Sn₄Sb (P-3m1, No. 164) by r2SCAN, from the Fermi surface => ⟨ħω_p⟩ 0.98 eV
Ge₄S₅ (P-3m1, No. 164) by r2SCAN+rVV10, from the Fermi surface => ⟨ħω_p⟩ 2.74 eV
Pt₅Te₄ (P2₁/c, No. 14) by r2SCAN, from the Fermi surface => ⟨ħω_p⟩ 3.30 eV
Cu4Zn3Al (R-3m) by r2SCAN, from the Fermi surface => ⟨ħω_p⟩ 8.88 eV
Os₂Th (P6₃/mmc, No. 194) by r2SCAN, from the Fermi surface => ⟨ħω_p⟩ 1.77 eV
SnPd₅Ge₂ (I4/mcm, No. 140) by r2SCAN, from the Fermi surface => ⟨ħω_p⟩ 4.15 eV
Bi₃Se₄ (R-3m, No. 166) by r2SCAN+rVV10, from the Fermi surface => ⟨ħω_p⟩ 3.10 eV
SnSb₄As₃ (Pm, No. 6) by r2SCAN, from the Fermi surface => ⟨ħω_p⟩ 3.43 eV
Tl2Sb3AsO12 (P312) by r2SCAN+rVV10, from the Fermi surface => ⟨ħω_p⟩ 2.53 eV
Ag₂LiSb (Fm-3m, No. 225) by r2SCAN, from the Fermi surface => ⟨ħω_p⟩ 2.94 eV
Al₃GaZn₂ (P-3m1, No. 164) by r2SCAN, from the Fermi surface => ⟨ħω_p⟩ 10.05 eV
Ge₂OF₅ (C2, No. 5) by r2SCAN+rVV10, from the Fermi surface => ⟨ħω_p⟩ 3.58 eV
TaBaO₃ (Pm-3m, No. 221) by r2SCAN+rVV10, from the Fermi surface => ⟨ħω_p⟩ 4.94 eV
TaW3 (Fm-3m) by r2SCAN, from the Fermi surface => ⟨ħω_p⟩ 7.03 eV
Y₂SrTe₈Se₂ (P-4m2, No. 115) by r2SCAN, from the Fermi surface => ⟨ħω_p⟩ 7.03 eV
NbTaN₂ (P-6, No. 174) by r2SCAN, from the Fermi surface => ⟨ħω_p⟩ 2.98 eV